trigonal GdPtSbO6 (space group P312) by r2SCAN meta-GGA => μ_0M 0.69 T